[DFT (r2SCAN)] Ga2AlPAs2 (space group I-4m2) (remark: doubtful): m_e* = 0.33 mₑ
[TPSS] MgZn2In2O6 (space group R3m), (0001)-plane biaxial strain: +2.4%, cell clamped out of plane: m_e* = 0.18 mₑ
[DFT (LDA)] AlB3N3P (space group Pmm2), at 1.5 GPa: m_e* = 0.41 mₑ
[LAK] Hf2SnSiO8 (space group I-4m2): m_e* = 0.58 mₑ
[optB88-vdW] wurtzite AlSb (space group P63mc), +2.25% biaxial strain in the (0001) plane, other dimensions held: m_e* = 0.15 mₑ; vs experiment: unstrained AlSb (F-43m): electron mass 0.3 m_e (mean value)
[DFT-PBEsol] Cs2AgTaS4 (space group Fddd) (remark: doubtful): m_e* = 2.46 mₑ
[optB86b-vdW] GaB3N2P2 (space group Pmm2), at 4 GPa: m_e* = 0.45 mₑ
[optB88-vdW] GeSi2O6 (space group C222), -1% biaxial strain in the (100) plane: m_e* = 0.55 mₑ